Calculated properties

Calculations on sodium at the molybdenum position in 2H-MoSe₂ (space group P6₃/mmc) with hybrid DFT (HSE06) (remark: this charge state isn't settled) yield a distance from the Na atom to its nearest neighbour, Se (charge 0) of 2.67 Å, a displacement of the Na atom from the lattice site (charge 0) of 0.05 Å, a distance from the Na atom to its nearest neighbour, Se (charge -1) of 2.67 Å, a displacement of the Na atom from the lattice site (charge -1) of 0.01 Å, a distance from the Na atom to its nearest neighbour, Se (charge -2) of 2.66 Å and a displacement of the Na atom from the lattice site (charge -2) of 0.02 Å.
With r2SCAN+rVV10, we obtain for sodium at the antimony position in orthorhombic Sb₂Se₃ (at the 4c position, 6 × Se at ⟨d⟩ = 2.95 Å) a distance from the Na atom to its nearest neighbour, Se (charge 0) of 2.88 Å, a displacement of the Na atom from the lattice site (charge 0) of 0.57 Å, a distance from the Na atom to its nearest neighbour, Se (charge -2) of 2.89 Å and a displacement of the Na atom from the lattice site (charge -2) of 0.21 Å.